| formula | symmetry | case | theory | remark | result |
|---|---|---|---|---|---|
| polar Pca2₁ phase of HfO2 with 3.12 cat.% Sr and 3.12 cat.% Mo | - | 0 GPa, Hf30SrMoO64 quasirandom supercell, single configuration | LDA | not checked against measurements | orientationally averaged ε_∞ 5.31 |
| amorphous Ga-Zn oxide (Ga:Zn = 5:1) | - | O atom (bonded to 3 Ga; to 2 Ga without the defect; 2.98 Å from the defect) at an O vacancy (charge +2; the missing O was bonded to 3 Ga; nearest metals Ga at 2.1 Å, Ga at 2.6 Å, Ga at 2.7 Å, Ga at 2.9 Å and Ga at 3.8 Å) | r²SCAN | such values missed their lab check; a learned potential made the glass; includes a lasting rearrangement of the glass | oxygen-17 quadrupolar coupling C_Q 6.33 MHz; electric-field-gradient (EFG) asymmetry η 0.66 |
| monoclinic ZrO2(-111) bearing 4.5 bridging OH per nm² (hydroxylated) | - | reaction O-H* + Zr(NEt2)4 → O-Zr(NEt2)3* + HNEt2 (first ligand exchange), slab area 1.33 nm² per cell | r2SCAN+rVV10 | - | ε_HOMO of the product slab relative to the vacuum level after removal of any volatile product -4.73 eV; slab LUMO energy relative to vacuum after the reaction step (any gaseous product removed) -1.76 eV; post-step minus pre-step surface dipole moment per cell (outward positive, any released gas excluded) 0.28 e Å |
| hafnium zirconate | Pc | Au(Hf), polar orthorhombic phase, Hf and Zr in alternate (001) planes, charge 0, spin 1/2, about C1 symmetry, nucleus: O with 1 Au at 2.04 Å, 2 Zr at 2.20 to 2.31 Å and 1 Hf at 2.29 Å, 2.85 Å from the atom with the most spin | PBEsol on HSE06 geometries | - | isotropic hyperfine interaction with the oxygen-17 nucleus -6.14 MHz; anisotropic ¹⁷O hyperfine coupling constant b (A∥ = a + 2b) -4.33 MHz; ¹⁷O NQCC -6.67 MHz; Voronoi spin population of the atom 0.025 electrons |